r2SCAN meta-GGA run on pyrochlore Sc2Ge2O7 finished: formation enthalpy = -2.77 eV/atom
r2SCAN meta-GGA run on ScFe4Al8 (I4/mmm) finished: formation enthalpy = -0.37 eV/atom